First-principles data

| Crystal | Space group | Method | ħω_p (intraband, unscreened) [eV] | Lowest principal unscreened plasma frequency [eV] | Plasmonic figure of merit −ε′/ε″ at 633 nm | Solar absorptance at zero transmittance [%] | Visible light transmittance of a 10 nm film [%] | Width of the hyperbolic frequency range [eV] |
|---|---|---|---|---|---|---|---|---|
| MnAu3 | P4/mmm, No. 123 | r2SCAN | 5.95 | 5.53 | 0.55 | 32 | 29 | 0.00 |